Simulation summary

[DFT-PBEsol] rhombohedral C₅Si₃Ta₂ (space group R3m): volume = 11.8 Å³/atom
[PET-OMat-S (machine-learned potential)] rhombohedral N₂SiZn (space group R3m): bulk modulus = 161 GPa
[PBE0@PBE] rhombohedral LiNO₃ (space group R3̄c), +1% uniaxial strain along [11-20]: calculated smallest direct gap = 6.380 eV
[DFT-PBEsol] hexagonal N₃NbV₂ (space group P6̄), +1.5% biaxial strain in the (0001) plane: volume = 10.1 Å³/atom